With RPBE ΔSCF on r2SCAN+rVV10 geometries, we obtain for a C atom (in C8H21N2Si; bonded to 3 C and N; C-C 1.52 to 1.53 Å, C-N 1.52 Å) of reacted SiH2(NHtBu)2 (split into C8H21N2Si (on Co and Si) and H (on Co and Si)) on bare CoSi2(111), ending in a Si-Co-Si trilayer (coverage 0.91 per nm²) (remark: its lab check passed, but had no case like this; other products may be lower) a C 1s core-level binding energy relative to EF (calibrated against one experimental peak) of 286.14 eV.
With r2SCAN ΔSCF on r2SCAN+rVV10 geometries, we obtain for a C atom (in C8H8O2Ru; bonded to 2 H and 2 C; one of 2 alike) of reacted tricarbonyl(1,3-cyclohexadiene)ruthenium (split into C8H8O2Ru (on Ru) and CO (on Ru)) on pristine ruthenium (0001) substrate (θ = 0.99 nm⁻²) (remark: its lab check passed, but had no case like this; other products may be lower; a charge-transfer final state, so the main line may lie higher) a C 1s core-level binding energy relative to EF (calibrated against one experimental peak) of 284.54 eV.
Calculations on a C atom (in C5H7O; bonded to O and 2 C) of reacted acetylacetone (enol) (split into C5H7O (on Si) and OH (on Si)) on bare (100)-oriented silicon surface with asymmetric dimers in a primitive (2×2) pattern (θ = 0.85 nm⁻²) with r2SCAN ΔSCF on r2SCAN+rVV10 geometries (remark: other products may be lower; less sure, as electrons probably drifted into a level that the hole pulls down) yield a C 1s core-electron binding energy (CEBE) from the adsorbate-free substrate's vacuum level on a scale anchored to one measured line of 291.31 eV.
Calculations on a C atom (in C5H8O2; bonded to O and 3 C; C-O 1.40 Å, C-C 1.50 to 1.52 Å) of reacted acetylacetone (enol) (turned into C6H11O2 (with CH3 from the slab, on Si)) on CH₃-terminated amorphous SiO₂ (4.1 Si-CH₃ nm⁻²) (θ = 0.69 nm⁻²) with r2SCAN ΔSCF on r2SCAN+rVV10 geometries (remark: its lab check passed, but had no case like this; one small patch, and a learned potential made the glass; other products may be lower) yield a C 1s core-electron binding energy (CEBE) from the adsorbate-free substrate's vacuum level on a scale anchored to one measured line of 291.05 eV.
With r2SCAN ΔSCF on r2SCAN+rVV10 geometries, we obtain for a C atom (in C3H9Si; bonded to 3 H and Si; one of 3 alike) of the adsorbed product of the step SiMe3(NMe2) → SiMe3* + NMe2* on Mo(110) with half a monolayer of O adsorbed at three-fold hollows in a (2×1) pattern (θ = 0.89 nm⁻²) (remark: its lab check passed, but had no case like this; the product may have lower forms; the hole is probably overscreened in this small cell) a C 1s core-level binding energy relative to EF (calibrated against one experimental peak) of 284.36 eV.
With RPBE ΔSCF on r2SCAN+rVV10 geometries, we obtain for a C atom (in C2H5; bonded to 3 H and C) of reacted GaEt3 (split into C4H10Ga (on Co) and C2H5 (on Co)) on pristine cobalt (0001) substrate (θ = 1.19 nm⁻²) (remark: its lab check passed, but had no case like this; other products may be lower) a C 1s core-level binding energy relative to EF (calibrated against one experimental peak) of 284.44 eV.
Calculations on a C atom (in C2H2; bonded to H and C, and to Al of the surface) of reacted C2H2 (turned into C2H3O (with OH from the slab, on Al)) on am-Al₂O₃ with a surface OH concentration of 7.2 per nm² (θ = 0.90 nm⁻²) with PBEsol ΔSCF on r2SCAN+rVV10 geometries (remark: one small patch, and a learned potential made the glass; the surface is metastable, as it has a lower form; other products may be lower) yield a C 1s core-electron binding energy (CEBE) from the adsorbate-free substrate's vacuum level on a scale anchored to one measured line of 288.20 eV.
With HSE06 ΔSCF on r2SCAN+rVV10 geometries, we obtain for a C atom (in C6H15HfN2; bonded to H, N, C and Hf) of the adsorbed product of the step O-Hf(NEtMe)3* → O-Hf(NEtMe)(NMeCHMe)* + HNEtMe (earlier: Hf(NEtMe)4 binds at O-H and loses NEtMe as HNEtMe) on hydroxylated monoclinic HfO2(-111), with 2.3 terminal OH and 2.3 bridging OH per nm² (coverage 0.76 per nm²) (remark: its lab check passed, but had no case like this; the product may have lower forms) a C 1s core-electron binding energy (CEBE) from the adsorbate-free substrate's vacuum level on a scale anchored to one measured line of 288.76 eV.